Calculated properties

Ba2Zn6Ge3 [P-62m] was studied in r2SCAN meta-GGA, where its net magnetic moment equals 0.00 μB/atom.

tetragonal Sc₄Zn [I4/mmm] was studied in r2SCAN meta-GGA (remark: the magnetic order is undecided), where its net magnetic moment equals 0.55 μB/atom.

Within r2SCAN+U, NaBi2FeO6 [R3] is found to have a net magnetic moment of 0.00 μB/atom.

orthorhombic BaTa₂O₆ [Pbam] was studied in r2SCANh, where its net magnetic moment equals 0.00 μB/atom.

tetragonal Tb₂Ti₂O₅S₂ [I4/mmm] was studied in r2SCAN+rVV10 (remark: 4f moments left out), where its net magnetic moment equals 0.00 μB/atom.

Within r2SCAN meta-GGA, Pt3AuBi8 [R-3] is found to have a net magnetic moment of 0.00 μB/atom.

orthorhombic CaPtGe [Pnma] was studied in r2SCAN meta-GGA, where its net magnetic moment equals 0.00 μB/atom.

Within HSE06 hybrid DFT, orthorhombic MgSn₂O₅ [Cmcm] is found to have a net magnetic moment of 0.00 μB/atom.

orthorhombic CuGeAsS [Pca2₁] was studied in r2SCAN meta-GGA, where its net magnetic moment equals 0.00 μB/atom.

Within r2SCAN meta-GGA, orthorhombic Ca₄HfZrO₈ [Pbam] is found to have a net magnetic moment of 0.00 μB/atom.

Within GGA-PBEsol, orthorhombic La₅Sn₂Bi₂ [Cmce] is found to have a net magnetic moment of 0.00 μB/atom.

orthorhombic Mg₅In₂ [Ibam] was studied in r2SCAN meta-GGA, where its net magnetic moment equals 0.00 μB/atom.